First-principles data

Compound  Case  Theory  Remark  Vbi at D = 0 (top electron barrier minus bottom) [V]
FE PbZr0.5Ti0.5O3 (tetragonal, P4mm, (001) orientation) between the Co-terminated faces of two CoAl(001) electrodes shorted together  16 cation planes thick, ending in (Zr,Ti)O2 below and PbO above, ordered alloy, CsCl-type CoAl strained to fit the film, abrupt single-domain model  RPBE on r²SCAN+rVV10 geometries  not checked against measurements; sensitive to spin; a band edge may be pinned at the Fermi level; a band edge is near the Fermi level in r2SCAN+rVV10, so carriers may spill into the film; such voltages were far off in lab checks, mostly with the wrong sign  0.22
a shorted capacitor of polar (Pca21) Hf0.5Zr0.5O2 (001) between Mo(110) electrodes  8 cation planes thick, ordered alloy, bcc Mo strained to fit the film, abrupt single-domain model, polarization counted from cubic fluorite, with Mo in place of all the outermost cations and 1 O added for each outermost cation at its top interface  r²SCAN+rVV10  not checked against measurements; sensitive to spin; such voltages were far off in lab checks, mostly with the wrong sign  1.08
a shorted capacitor of polar (Pca21) Hf0.5Zr0.5O2 (001) between W(110) electrodes  8 cation planes thick, ordered alloy, bcc W strained to fit the film, abrupt single-domain model, polarization counted from cubic fluorite, with 1 O added for each outermost cation at its top interface  PBEsol on r²SCAN+rVV10 geometries  not checked against measurements; such voltages were far off in lab checks, mostly with the wrong sign  -0.04
a shorted capacitor of polar (Pca21) ZrO2 (111) between Ru(0001) electrodes  6 cation planes thick, hcp Ru strained to fit the film, abrupt single-domain model, polarization counted from cubic fluorite, with 1/2 H added for each outermost cation at its top interface  RPBE on r²SCAN+rVV10 geometries  not checked against measurements; such voltages were far off in lab checks, mostly with the wrong sign  -0.02
ferroelectric Pca2_1 Hf0.5Zr0.5O2(001) film sandwiched between Ti-terminated TiN(111) electrodes under short-circuit conditions  8 cation planes thick, ordered alloy, rock-salt TiN strained to fit the film, abrupt single-domain model, polarization counted from cubic fluorite, with 1/6 O added for each outermost cation at its top interface  LDA on r²SCAN+rVV10 geometries  not checked against measurements; sensitive to spin; such voltages were far off in lab checks, mostly with the wrong sign  0.13